Ca3TmRh8 (R3m), (01-12) surface
functional: r2SCAN
surface energy γ: 1.65 J m-2

SrGa2Sb2O7 (R32), (01-12) surface
functional: r2SCAN
remark: perhaps lowered by a distortion
surface energy γ: 0.75 J m-2

MgCo2Mn2O8 (Imm2), (001) surface
functional: r2SCAN
remark: may be polar
surface energy γ: 1.09 J m-2

Au(NO2)(NO3)4 (P2_1/c, no. 14), (001) surface
functional: r2SCAN
surface energy γ: 0.11 J m-2

YAs5O14 (Pnma, no. 62), (001) surface
functional: r2SCAN
surface energy γ: 0.38 J m-2

inverse spinel MgIn2O4 (Imma, no. 74), (121) surface
functional: r2SCAN+rVV10
surface energy γ: 1.64 J m-2

Nb2CuSi2 (Immm), (110) surface
functional: r2SCAN
surface energy γ: 1.86 J m-2

Gd2RhIr (Fm-3m), (331) surface
functional: r2SCAN
surface energy γ: 1.42 J m-2

tetragonal BaTiO3, (210) surface
functional: r2SCAN
surface energy γ: 0.98 J m-2

HoIr3Ge7 (R-3c, no. 167), (11-26) surface
functional: r2SCAN+rVV10
surface energy γ: 1.53 J m-2

CaHgSn2P4 (I-4), (101) surface
functional: r2SCAN+rVV10
remark: perhaps lowered by a distortion
surface energy γ: 0.71 J m-2

B33 ZrPd, (001) surface
functional: r2SCAN+rVV10
surface energy γ: 2.10 J m-2

Mg7NiO8 (P4/mmm, no. 123), (001) surface
functional: r2SCAN+U
surface energy γ: 1.07 J m-2

LaHTe (P-6m2, no. 187), (20-21) surface
functional: r2SCAN
surface energy γ: 0.81 J m-2

Ge5Te6 (R-3m), (01-18) surface
functional: r2SCAN+rVV10
remark: perhaps lowered by a distortion
surface energy γ: 0.35 J m-2

Al5Te4Se4 (F-43m, no. 216), (111) surface
functional: r2SCAN
surface energy γ: 0.16 J m-2

Ca2LaCuF8 (I4/mmm, no. 139), (213) surface
functional: r2SCAN
surface energy γ: 0.49 J m-2

BSb (F-43m, no. 216), (110) surface
functional: r2SCAN
surface energy γ: 1.31 J m-2

Li5AsSe4Br2 (Amm2), (110) surface
functional: r2SCAN+rVV10
surface energy γ: 0.34 J m-2

antiperovskite Ti3InN, (100) surface
functional: r2SCAN
surface energy γ: 1.77 J m-2

Ag3SbTe3 (R3c, no. 161), (01-12) surface
functional: r2SCAN+rVV10
surface energy γ: 0.26 J m-2

TiMo7 (P4/mmm, no. 123), (210) surface
functional: r2SCAN
surface energy γ: 3.30 J m-2

Al2Si2O7 (C2/c, no. 15), (11-1) surface
functional: r2SCAN
surface energy γ: 1.12 J m-2

Th2Tl (I4/mcm, no. 140), (312) surface
functional: r2SCAN
surface energy γ: 1.11 J m-2